Calculated properties

HISS gives the V_O + 2F defect close to the orthorhombic HfO2(100)/amorphous SiO2 interface (0.3 Å beyond interface 1, inside orthorhombic HfO2) (remark: one site in one model; includes a wider rearrangement of the stack; not checked against measurements) a −ΔE for the capture of 2 free F atoms, with q = +1 before and after capture of 8.89 eV.
DFT-HSE06 predicts that an O vacancy with added 2 F near the interface of orthorhombic Hf0.5Zr0.5O2(100) on amorphous Al2O3 (0.7 Å into the amorphous Al2O3 from interface 1) (remark: one site in one model; not checked against measurements) has a −ΔE for the capture of 2 free F atoms, with q = +1 before and after capture of 8.60 eV, a −ΔE for the capture of 2 free F atoms, with q = 0 before and after capture of 12.17 eV and a binding energy (positive if bound) relative to 2 free F atoms (Fermi level at the CBM of orthorhombic Hf0.5Zr0.5O2) of 12.17 eV.
HISS gives a V_N carrying 2 extra F atoms near the Si3N4 interface with the polar faces of Al0.25Ga0.75N (1.2 Å into the a-Si3N4 layer from interface 1 with the (0001) metal face of Al0.25Ga0.75N) (remark: one site in one model; not checked against measurements) a −ΔE for the capture of 2 free F atoms, with q = +1 before and after capture of 10.46 eV, a binding energy of 2 F atoms with respect to free atoms, positive for bound, Fermi level at the Al0.25Ga0.75N valence-band edge of 7.57 eV, an Eb(2 F), free-atom reference, positive if bound, EF = E_VBM + Eg/2 of Al0.25Ga0.75N of 10.46 eV and a binding energy of 2 F atoms with respect to free atoms, positive for bound, Fermi level at the Al0.25Ga0.75N conduction-band edge of 8.28 eV.